First-principles data

When Sr2HFBr2 (P-4m2) is calculated with PBEsol, the E_f is -2.34 eV/atom.
When Fe3Co4Si (I4/mmm) is calculated with optB86b-vdW (remark: doubtful: it includes the strain energy of another functional's geometry), the E_f is -0.18 eV/atom.
When Ag12In3Au (Im-3m) is calculated with vdW-DF-C09 (remark: doubtful: it includes the strain energy of another functional's geometry), the E_f is -0.04 eV/atom.
We ran r²SCAN on Mo4Ir2PtAg (Pmm2) and found that its E_f is -0.11 eV/atom.
We ran PBEsol on ordered Sn0.5Ge0.5Se0.5Te0.5 (R3m) and found that its E_f is -0.26 eV/atom.
When ordered W0.75Mo0.25N (Fmm2) is calculated with PET-OMAD-S (machine-learned potential), the E_f is -0.36 eV/atom.
When Ni3Au2Ga (Cmmm) is calculated with r²SCAN, the E_f is -0.09 eV/atom.
When ordered SnCdSe1.5Te0.5 (C2/m) is calculated with r²SCAN, the E_f is -0.46 eV/atom.
When Mn3ZnSeTe3 (P3m1) is calculated with r²SCAN, the E_f is -0.63 eV/atom.
We ran BEEF-vdW on NbMo2Se2Te4 (P3m1) and found that its E_f is -0.43 eV/atom.
We ran PET-OMat-S (machine-learned potential) on In5AgSeS7 (R3m) and found that its E_f is -0.52 eV/atom.
We ran PBEsol on PdNi3GeSi3 (R3) and found that its E_f is -0.39 eV/atom.
We ran r²SCAN on BaMn2PSb (I4mm) (FM state) (remark: doubtful: it includes the strain energy of another functional's geometry) and found that its E_f is -0.55 eV/atom.
When ScPb2VO6 (P4/mmm) is calculated with PBEsol, the E_f is -2.14 eV/atom.
We ran rSCAN on ordered Rb0.5K0.5NbO3 (Amm2) (remark: doubtful: it includes the strain energy of another functional's geometry) and found that its E_f is -2.77 eV/atom.
We ran r²SCAN on ordered Mg0.125Zn0.875S0.875Se0.125 (P3m1) and found that its E_f is -1.03 eV/atom.
We ran PBEsol on IrPt2Ge4 (C2/m) and found that its E_f is -0.40 eV/atom.
When MnPtPd2 (P4/mmm) is calculated with LDA, the E_f is -0.16 eV/atom.
When SbGa3Se6 (P2_1/m) is calculated with r2SCAN+rVV10 (remark: doubtful: it includes the strain energy of another functional's geometry), the E_f is -0.49 eV/atom.
When MgMo5Se8 (F-43m) is calculated with vdW-DF3-opt1, the E_f is -0.29 eV/atom.
We ran LDA on MoPt4Se10 (C2/m) (remark: doubtful: it includes the strain energy of another functional's geometry) and found that its E_f is -0.28 eV/atom.
When MoRu8 (I4/mmm) is calculated with HSE06, the E_f is 0.13 eV/atom.
When VMoP2 (P-6m2) is calculated with r²SCAN, the E_f is -0.78 eV/atom.
We ran r²SCAN on ordered CeCoSn0.5Ge0.5H (P4mm) and found that its E_f is -0.50 eV/atom.